Calculated properties

- NiRh$_{2}$Se$_{2}$ [Ibam]: r2SCAN 3d orbital population per Ni atom (occupied states) 8.9, occupied Ni 3d band center relative to the Fermi level -2.09 eV, 4d orbital population per Rh atom (occupied states) 8.3, occupied Rh 4d band center relative to the Fermi level -2.47 eV, 4p orbital population per Se atom (occupied states) 4.2, occupied Se 4p band center relative to the Fermi level -5.47 eV
- LaScIr4 [F-43m]: r2SCAN 5d orbital population per La atom (occupied states) 2.5, occupied La 5d band center relative to the Fermi level -3.11 eV, 4f orbital population per La atom (occupied states) 0.3, occupied La 4f band center relative to the Fermi level -2.12 eV, 3d orbital population per Sc atom (occupied states) 1.7, occupied Sc 3d band center relative to the Fermi level -2.52 eV
- Sc6Bi2Sb3Te [C2/m]: r2SCAN+rVV10 5s orbital population per Sb atom (occupied states) 1.6, occupied Sb 5s band center relative to the Fermi level -9.81 eV, 5p orbital population per Sb atom (occupied states) 4.0, occupied Sb 5p band center relative to the Fermi level -2.94 eV, 5s orbital population per Te atom (occupied states) 1.7, occupied Te 5s band center relative to the Fermi level -12.56 eV
- In$_{2}$CrPuO$_{8}$ [Cmmm]: r2SCAN+U 5s orbital population per In atom (occupied states) 0.5, barycentre of the filled part of the In 5s band referenced to the valence band edge E$_{v}$ -5.74 eV, 5p orbital population per In atom (occupied states) 0.7, barycentre of the filled part of the In 5p band referenced to the valence band edge E$_{v}$ -4.08 eV, 3d orbital population per Cr atom (occupied states) 3.9, barycentre of the filled part of the Cr 3d band referenced to the valence band edge E$_{v}$ -3.23 eV